We ran GGA-PBEsol on the orthorhombic Nb₂CrMnP₂ (100) surface (space group Pmn2₁) (slab thickness = 3.5 Å) and found that its total magnetic moment per atom is 0.08 Bohr magnetons per atom.
We ran HSE on the aluminium antimonide (110) surface (slab thickness = 13.2 Å) and found that its CBM depth below vacuum is 3.95 eV. When it is measured, the electron affinity is 3.6 eV (single crystal, (110) face, 300 K).
We ran r²SCAN on the (100) surface of TiWGe2Si2 (space group C2) (8.3 Å film) (remark: doubtful: it includes the strain energy of another functional's geometry) and found that its surface energy per unit area is 1.58 J/m2.
We ran PW91 on the (010) surface of BeHgZnTe3 (space group Cm) (8.5 Å film) and found that its CBM depth below vacuum is 3.63 eV.
We ran HSEsol on a neutral Mg vacancy in MgZnO2 (space group Pmc21) (32-atom cell) and found that its calculated largest Eg near the Fermi energy is 2.743 eV, its calculated energy gap between occupied and unoccupied states is 0.455 eV, its M_tot per cell is 2 μ_B and its maximum site-projected spin moment is 0.494 μ_B. Experimentally, Mg0.5Zn0.5O (alloy) has a band gap of 4.5 eV (film).
When Mg substituting for Bi in a sheet of BiSbSeTe2 (1 in 4) is calculated with GGA-PBE (remark: doubtful), the work function φ is 5.18 eV.
When the chalcopyrite silver selenogallate (110) surface (space group I4̄2d) (slab thickness = 4.2 Å) is calculated with HSE06@PBE, the E_vac − E_VBM is 6.71 eV.
We ran GGA-PBEsol on orthorhombic titanium orthosilicate (space group Pmc2₁) and found that its E_form is -2.95 eV/atom.
When the orthorhombic Ta₂NbCN₂ (010) surface (space group Amm2) (slab thickness = 18.3 Å) is calculated with DFT-LDA, the work function φ is 4.79 eV.
When the neutral Th vacancy (next to 4 Ga and 8 Si) in tetragonal ThGaSi (space group I4̄m2) (vs. pure elements, 30 atoms/cell) is calculated with PET-MAD-S 1.6 (machine-learned potential), the E_form is 3.35 eV.
We ran r2SCAN+D4 on a 2D slab of rhombohedral ordered AlSe₀.₅S₀.₅ (space group R3m) (4L) and found that its CBM depth below vacuum is 4.09 eV.
When a neutral Pt-on-Te antisite defect (site 1 of 2) in monoclinic ordered PtS₀.₅Se₀.₅Te (space group Pm) (24-atom simulation cell) is calculated with rev-vdW-DF2, the average outward relaxation of the first-neighbor shell around the defect is -0.088 angstrom and the greatest distance moved by any host atom is 0.551 angstrom.
When Sn substituting for Ga in SrGaAl2Si (space group P-3m1) (1 in 8) is calculated with r²SCAN, the near-Fermi-level density of states (DOS, window half-width ≈ 0.4 eV) is 0.291 states/eV per atom.
When Pb4Se3Te (space group C2/m) is calculated with revPBE, the calculated electronic band gap is 0.51 eV.
We ran rev-vdW-DF2 on a 2D slab of monoclinic ordered Hf₀.₆Zr₀.₄S₂ (space group C2/m) (1 ML) and found that its calculated minimum direct band gap is 1.173 eV.
We ran GGA-PBE on the rhombohedral Ti₂NP (112̄0) surface (space group R3̄m) (slab thickness = 9.5 Å) (remark: doubtful) and found that its near-Fermi-level density of states (DOS, window half-width ≈ 0.2 eV) is 0.373 states/eV per atom.